HISS predicts that CuPtY2 in No. 38 (constrained to the La2PtCu lattice) has a density of states within about 0.2 eV of the Fermi energy of 0.565 states/eV per atom and a mean Fermi velocity ⟨vF⟩ of 4.230 10⁵ m/s.
PBEsol+SOC gives AgIrTi4 in No. 123 (P = 8 GPa) a density of states within about 0.2 eV of the Fermi energy of 0.525 states/eV per atom.
r2SCAN gives AgIn2NiBiSb in C2 (at 8 GPa) a longest In–X distance (X = first-shell neighbor) of 3.670 angstrom and a ΔV/V of -8.584 %.
r2SCAN predicts that BaAg2SiSTe3 in Cm has a reciprocal of the direction-averaged inverse hole effective mass of 0.468 mₑ.
mBEEF gives La6SSb3Se2 in No. 12 a formation energy from the elements of -1.77 eV atom⁻¹.
PBEsol predicts that GaInN5Sc3 in No. 44 has a V/N of 11.1 Å³/atom.
r2SCAN predicts that CdO6Pb2Te in No. 225 has a formation energy from the elements of -1.26 eV atom⁻¹.
PET-OMAD-S (machine-learned potential) predicts that Hg2Sn2BiAs3 in C2 has a formation energy from the elements of 0.05 eV atom⁻¹.